Compound & Space group & System & Method & Remark & Result \\
\hline
Zr3CoSi3 & C2/m & (20-1) surface & RPBE & - & DFT (RPBE) adsorption energy for H* -0.58 eV; RPBE adsorption energy of OH -1.666 eV; DFT-RPBE adsorption energy of atomic hydrogen minus that of OH 1.09 eV \\
monoclinic Sc4O(102) surface & P2/m & - & RPBE & - & DFT (RPBE) adsorption energy for H* -1.08 eV \\
Sr2Au6Zn3 & R-3c & - & RPBE & - & DFT (RPBE) adsorption energy for H* -0.08 eV; DFT-RPBE adsorption energy of atomic hydrogen minus that of OH 0.70 eV \\
tetragonal Co5Fe4(110) surface & I4/mmm & - & RPBE & - & DFT (RPBE) adsorption energy for H* -0.41 eV; DFT (RPBE) adsorption energy for S* -1.89 eV; RPBE adsorption energy difference E_ads(H) − E_ads(S) 1.48 eV \\
cubic NiBiSe(100) surface & P213 & - & RPBE & - & DFT (RPBE) adsorption energy for H* 0.18 eV; RPBE adsorption energy of OH 0.64 eV; DFT-RPBE adsorption energy of atomic hydrogen minus that of OH -0.46 eV \\
cementite-type Pd3P(101) surface & - & - & RPBE & - & DFT (RPBE) adsorption energy for H* -0.239 eV; RPBE adsorption energy of CO -1.24 eV; DFT-RPBE adsorption energy of atomic hydrogen minus that of CO 1.00 eV \\
hexagonal WC & P-6m2 & (10-10) surface & RPBE & - & DFT (RPBE) adsorption energy for H* -1.35 eV \\
tetragonal ZnRh2W(001) surface & P4/mmm & - & RPBE & - & DFT (RPBE) adsorption energy for H* -0.22 eV; RPBE adsorption energy of CO -1.177 eV; DFT-RPBE adsorption energy of atomic hydrogen minus that of CO 0.96 eV \\
rhombohedral ZnBaLi2(0001) surface & R3m & - & RPBE & relaxed again to a volume 9% larger than its try's & DFT (RPBE) adsorption energy for H* -0.473 eV; RPBE adsorption energy of CO -0.90 eV; DFT-RPBE adsorption energy of atomic hydrogen minus that of CO 0.43 eV \\
CrMnSb2 & P-3m1 & (01-11) surface & RPBE & - & DFT (RPBE) adsorption energy for H* 0.27 eV; DFT (RPBE) adsorption energy for Cl* -0.83 eV; RPBE adsorption energy difference E_ads(H) − E_ads(Cl) 1.11 eV \\
tetragonal Mn2LaGe2(001) surface & I4/mmm & slab: large & RPBE & - & DFT (RPBE) adsorption energy for H* -0.28 eV; DFT (RPBE) adsorption energy for N* -0.43 eV; RPBE adsorption energy difference E_ads(H) − E_ads(N) 0.148 eV \\
tetragonal Cu4Pd15Sc(115) surface & P4/mmm & - & RPBE & - & DFT (RPBE) adsorption energy for H* -0.54 eV \\
triclinic Pt3Ni2(100) surface & P-1 & - & RPBE & - & DFT (RPBE) adsorption energy for H* -0.37 eV; DFT (RPBE) adsorption energy for S* -1.409 eV; RPBE adsorption energy difference E_ads(H) − E_ads(S) 1.04 eV \\
orthorhombic InRu2Gd2(112) surface & Immm & slab: large & RPBE & - & DFT (RPBE) adsorption energy for H* -0.673 eV \\
tetragonal Pd3Mn2(001) surface & I4/mmm & - & RPBE & - & DFT (RPBE) adsorption energy for H* -0.08 eV; DFT (RPBE) adsorption energy for S* -1.073 eV; RPBE adsorption energy difference E_ads(H) − E_ads(S) 0.99 eV \\
BaPb2Bi2 & R-3m & (0001) surface & RPBE & - & DFT (RPBE) adsorption energy for H* 1.12 eV \\
TbNiGe & Pnma & (101) surface & RPBE & - & DFT (RPBE) adsorption energy for H* -0.67 eV; RPBE adsorption energy of CO -1.674 eV; DFT-RPBE adsorption energy of atomic hydrogen minus that of CO 1.00 eV \\
orthorhombic AlCo3Mn2(010) surface & Cmmm & - & RPBE & - & DFT (RPBE) adsorption energy for H* -0.67 eV; DFT (RPBE) adsorption energy for Cl* -1.51 eV; RPBE adsorption energy difference E_ads(H) − E_ads(Cl) 0.84 eV \\
tetragonal Au4U(110) surface & I4/m & - & RPBE & - & DFT (RPBE) adsorption energy for H* 0.23 eV; RPBE adsorption energy of OH -0.43 eV; DFT-RPBE adsorption energy of atomic hydrogen minus that of OH 0.66 eV \\
orthorhombic Al2BaGe2 & Pnma & - & RPBE & - & DFT (RPBE) adsorption energy for H* -0.57 eV \\
hexagonal Zn3Ni2Zr & P6/mmm & - & RPBE & - & DFT (RPBE) adsorption energy for H* -0.52 eV; RPBE adsorption energy of CO -1.731 eV; DFT-RPBE adsorption energy of atomic hydrogen minus that of CO 1.21 eV \\
monoclinic Ga5Rh2(20-1) surface & C2/c & - & RPBE & - & DFT (RPBE) adsorption energy for H* -0.021 eV; RPBE adsorption energy of CO -1.27 eV; DFT-RPBE adsorption energy of atomic hydrogen minus that of CO 1.25 eV \\
Nd2AlGe2As4 & C2/m & (001) surface & RPBE & - & DFT (RPBE) adsorption energy for H* 0.59 eV \\
rhombohedral SnBi2Te4(0001) surface & R-3m & - & RPBE & - & DFT (RPBE) adsorption energy for H* 1.32 eV \\
tetragonal Au3Zr2(110) surface & P4/nmm & - & RPBE & - & DFT (RPBE) adsorption energy for H* -0.78 eV; RPBE adsorption energy of OH -1.888 eV; DFT-RPBE adsorption energy of atomic hydrogen minus that of OH 1.10 eV \\
monoclinic AuPd3Mg2 & P21/m & slab: large & RPBE & - & DFT (RPBE) adsorption energy for H* -0.263 eV; DFT-RPBE adsorption energy of atomic hydrogen minus that of CO 0.83 eV \\
Cu5Si & P-62m & - & RPBE & - & DFT (RPBE) adsorption energy for H* -0.256 eV \\
MnFe2Sn3 & Cmmm & (001) surface & RPBE & - & DFT (RPBE) adsorption energy for H* -0.73 eV; RPBE adsorption energy of OH -0.30 eV; DFT-RPBE adsorption energy of atomic hydrogen minus that of OH -0.43 eV \\
orthorhombic SnTi3(001) surface & - & slab: large & RPBE & - & DFT (RPBE) adsorption energy for H* -1.13 eV \\
orthorhombic Zr3HfN(010) surface & Pmn21 & - & RPBE & - & DFT (RPBE) adsorption energy for H* -0.93 eV \\
tetragonal NbTi4N4(001) surface & I4/m & - & RPBE & - & DFT (RPBE) adsorption energy for H* -0.433 eV \\
antiperovskite InTi3C(100) surface & Pm-3m & - & RPBE & - & DFT (RPBE) adsorption energy for H* -0.68 eV; RPBE adsorption energy of OH -1.782 eV; DFT-RPBE adsorption energy of atomic hydrogen minus that of OH 1.10 eV \\